P63/mmc C(0001) on I41/amd ZrSiO4(100) / r2SCAN+rVV10 / shortest nearest-neighbour distance across the interface 2.84 Å / interface dipole Δ -0.23 eV
ScPO₄(110) [I4₁/amd] covered by ThP(100) [Fm-3m] / r2SCAN+rVV10 / shortest nearest-neighbour distance across the interface 2.51 Å / interface dipole Δ -0.74 eV
LaOS(111) [Cmce] covered by NbP(001) [I4₁md] / r2SCAN+rVV10 / shortest nearest-neighbour distance across the interface 1.88 Å / interface dipole Δ 1.92 eV
LaNbO₄(010) [C2/c] covered by Ti₂GaN(0001) [P6₃/mmc] / r2SCAN+rVV10 / shortest nearest-neighbour distance across the interface 2.05 Å / interface dipole Δ 1.39 eV
BaAgP(10-12) [P6₃/mmc] covered by Cu₂GeTe₃(010) [Imm2] / r2SCAN+rVV10 / shortest nearest-neighbour distance across the interface 2.25 Å / interface dipole Δ 1.67 eV
Bi₂Se₃(0001) [R-3m] covered by TaN(10-10) [P-6m2] / r2SCAN+rVV10 / shortest nearest-neighbour distance across the interface 3.08 Å / interface dipole Δ 0.02 eV
InGaZnO₄(11-20) [R3m] covered by MoSi₂(001) [I4/mmm] / r2SCAN+rVV10 / shortest nearest-neighbour distance across the interface 1.70 Å / interface dipole Δ 0.71 eV
AgYTe₂(100) [P-42₁m] covered by TiAl₃(001) [I4/mmm] / r2SCAN+rVV10 / shortest nearest-neighbour distance across the interface 2.54 Å / interface dipole Δ -0.97 eV
AlN(10-10) [P6₃mc] covered by CuAl(10-1) [C2/m] / r2SCAN+rVV10 / shortest nearest-neighbour distance across the interface 1.86 Å / interface dipole Δ 0.42 eV
ZnIn₂Se₄(100) [I-4] covered by MoSi₂(001) [I4/mmm] / r2SCAN+rVV10 / shortest nearest-neighbour distance across the interface 2.30 Å / interface dipole Δ -0.68 eV
Bi₂MgO₆(101) [P4₂/mnm] covered by Ru(0001) [P6₃/mmc] / r2SCAN+rVV10 / shortest nearest-neighbour distance across the interface 1.99 Å / interface dipole Δ -1.69 eV
BPO₄(100) [I-4] covered by TaTe₄(100) [P4/mcc] / r2SCAN+rVV10 / shortest nearest-neighbour distance across the interface 2.94 Å / interface dipole Δ 0.38 eV
P-3m1 TiTe2(0001) on F-43m AlP(110) / r2SCAN+rVV10 / shortest nearest-neighbour distance across the interface 3.41 Å / interface dipole Δ -0.05 eV
Si₃N₄(10-10) [P31c] covered by MnPt(110) [P4/mmm] / r2SCAN+rVV10 / shortest nearest-neighbour distance across the interface 1.90 Å / interface dipole Δ -1.79 eV
F-43m NiMnSb(111) on Fm-3m BaF2(111) / r2SCAN+rVV10 / shortest nearest-neighbour distance across the interface 2.11 Å / interface dipole Δ 1.37 eV
CaPtO₃(001) [Cmcm] covered by Ta(100) [Im-3m] / r2SCAN+rVV10 / shortest nearest-neighbour distance across the interface 1.95 Å
Ca₄Sb₂O(001) [I4/mmm] covered by MoTe₂(001) [P2₁/m] / r2SCAN+rVV10 / shortest nearest-neighbour distance across the interface 3.23 Å / interface dipole Δ 0.55 eV
I4/mcm W5Si3(100) on Pnnm RuSb2(101) / r2SCAN+rVV10 / shortest nearest-neighbour distance across the interface 2.35 Å / interface dipole Δ -0.25 eV
SrCaSi(001) [Pnma] covered by Co₂MnSi(211) [Fm-3m] / r2SCAN+rVV10 / shortest nearest-neighbour distance across the interface 2.31 Å / interface dipole Δ 1.91 eV
GaSe(0001) [P-6m2] covered by BaPd(010) [Cmcm] / r2SCAN+rVV10 / shortest nearest-neighbour distance across the interface 3.39 Å / interface dipole Δ -1.52 eV
Cu₂CdSiSe₄(010) [Pmn2₁] covered by HoAs(100) [Fm-3m] / r2SCAN+rVV10 / shortest nearest-neighbour distance across the interface 2.28 Å / interface dipole Δ -0.29 eV
CaTiO₃(100) [Pnma] covered by YH₂(110) [Fm-3m] / r2SCAN+rVV10 / shortest nearest-neighbour distance across the interface 2.14 Å / interface dipole Δ -2.02 eV
SrCaGe(001) [Pnma] covered by Rh(111) [Fm-3m] / r2SCAN+rVV10 / shortest nearest-neighbour distance across the interface 2.41 Å / interface dipole Δ 2.76 eV
Pnma Ni2Si(001) on P4/nmm SnO(001) / r2SCAN+rVV10 / shortest nearest-neighbour distance across the interface 2.41 Å / interface dipole Δ 0.54 eV